Calculated properties

LDA predicts that rhombohedral ordered Sn0.5Ge0.5S0.25Te0.75 (space group R3m) ((0001) in-plane biaxial strain of +3%) has a V/N of 27.2 A^3/atom.
HSE06 gives tetragonal AuNi2In (space group I-4m2) a V/N of 14.5 A^3/atom.
r2SCAN predicts that cubic NbAgCo4 (space group F-43m) (remark: doubtful) has a V/N of 12.9 A^3/atom.
PBEsol predicts that rhombohedral La2GaFeO6 (space group R-3) (remark: not the ground state) has a V/N of 11.8 A^3/atom.